Simulation summary

methylated amorphous SiO2 (a model of SiOCH), with 2.8 Si-CH3 and 1.4 OH per nm², reaction OH* + ethanedithiol → C2H5S2* + H2O (ethanedithiol = 1,2-ethanedithiol), 1.45 nm² cell / r²SCAN+rVV10 (remark: one patch of a glass that a learned potential made; the slab may have a lower form) / QTAIM charge of the reacting Si atom at the transition state: 3.28 e / QTAIM charge of the reacting O atom at the transition state: -1.35 e / QTAIM charge of the reacting S atom at the transition state: -0.57 e / QTAIM charge of the reacting H atom at the transition state: 0.54 e